Computed values

Within DFT-r2SCAN, NaYO$_2$ in R-3m is found to have a magnetic moment of 0.00 μB/atom.
CuFeO$_3$ in R-3 was studied in DFT-HSE06, where its magnetic moment equals 0.60 μB/atom.
A (01-15) slab of Co$_4$Ga$_3$Sn in R-3m was studied in DFT-r2SCAN, where its E$_{vac}$ − E$_F$ equals 4.56 eV.
Fe6CoSi in R3m was studied in DFT-r2SCAN, where its bulk modulus K equals 180 GPa.
Within r2SCAN+rVV10, AgCu$_2$SbTe$_4$ in I-42m is found to have a cell volume per atom of 29.1 Å^3/atom.
A (1 1 2) slab of Hf$_3$SiO$_8$ in I-42m was studied in DFT-r2SCAN, where its surface energy per unit area equals 1.66 J/m2.
Co$_2$Ni$_5$ in C2/m was studied in DFT-r2SCAN, where its highest magnetic moment on any atom equals 2.04 μB, its net magnetization equals 1.16 T, its unsigned degree of spin polarisation at E$_F$ equals 68 % and its magnetic energy difference ΔE = E$_{other}$ − E$_{FM}$ (lowest-energy other order) equals 78 meV per magnetic atom.
Fe13Ti7O30 in P1 was studied in DFT-HSE06, where its calculated energy band gap equals 1.08 eV.
Within DFT-r2SCAN, CsBaI$_3$ in Pnma is found to have a modulus of elasticity in shear of 5 GPa and a Young's modulus (Y) of 14 GPa.
Within DFT-r2SCAN, MgAl$_2$SiN$_4$ in Pc is found to have a bulk modulus K of 199 GPa.
Within r2SCAN+DMFT at 600 K with U = 8.1 eV, paramagnetic, Li$_2$AgF$_4$ in C2/c (u: 8.1, double counting: following, bands: r2scan, kelvin: 600) is found to have a paramagnetic DMFT band gap of 4.4 eV, a maximum persistent local moment μ$_{loc}$ (one Cartesian component, paramagnetic DMFT) of 0.88 μB and a largest DMFT instantaneous local moment m$_{inst}$ along the spin quantisation axis of 0.95 μB.
Mn$_2$Pd$_3$ in I4/mmm was studied in r2SCAN with spin-orbit coupling, self-consistent, where its magnetic anisotropy energy density K calculated self-consistently with r²SCAN equals -0.722 MJ/m³ and its magnetocrystalline anisotropy energy (MAE) per magnetic atom from self-consistent r²SCAN calculations equals -0.166 meV.
Within DFT-r2SCAN, a (2 2 1) slab of HfZn in Pm-3m is found to have an E$_{vac}$ − E$_F$ of 4.00 eV.
CoNi in R-3m was studied in DFT-r2SCAN, where its crystallographic density D$_x$ equals 9.22 g cm⁻³, its energy above the lowest-energy combination of other phases equals 40 meV per atom, its E$_{coh}$ equals 4.67 eV per atom and its N(E$_F$) equals 1.00 per eV per atom.
V$_5$Cr$_4$Ru in R-3m was studied in DFT-r2SCAN, where its crystallographic density D$_x$ equals 7.27 g cm⁻³, its energy above the lowest-energy combination of other phases equals 37 meV per atom, its E$_{coh}$ equals 4.48 eV per atom and its N(E$_F$) equals 0.64 per eV per atom.
Within DFT-r2SCAN, a (0 1 2) slab of MoCoSi in Pnma is found to have an E$_{vac}$ − E$_F$ of 4.47 eV.
Within DFT-r2SCAN, NiTaO$_4$ in I4$_1$md is found to have a cell volume per atom of 10.6 Å^3/atom.
Within r2SCAN+rVV10, InSiS$_3$ in P-31m is found to have a calculated energy band gap of 1.62 eV.
The (101) surface of LiSiBO4 in I-4 was studied in r2SCAN+rVV10 (remark: may be polar), where its surface energy per unit area equals 1.42 J/m2.
huntite-type YAl$_3$(BO$_3$)$_4$ was studied in DFT-r2SCAN, where its magnetic moment equals 0.00 μB/atom.
SbSiSe$_3$ in R-3 was studied in r2SCAN+rVV10, where its modulus of elasticity in shear equals 15 GPa and its Young's modulus (Y) equals 38 GPa.
Within r2SCAN+U, FeNb2O6 in Pbcn is found to have a calculated lowest direct bandgap of 1.90 eV. Experiment gives it an optical gap of 2.08 eV (columbite, Fe2+ to Nb5+ charge-transfer transition).
Within vdW-DF-cx, CaInSb in Cmcm is found to have an E$_{form}$ of -0.65 eV per atom.
Within DFT-r2SCAN, ThNi in Cmcm is found to have a crystallographic density D$_x$ of 11.15 g cm⁻³, an E$_{coh}$ of 5.68 eV per atom and a N(E$_F$) of 0.755 per eV per atom.